HSE06 run on SiS2 in C2/c finished: S-site bond length averaged over the 2 nearest neighbours = 2.132 Å
HSE06 run on CaFeOS in Cmc21 finished: S-site bond length averaged over the 2 nearest neighbours = 2.459 Å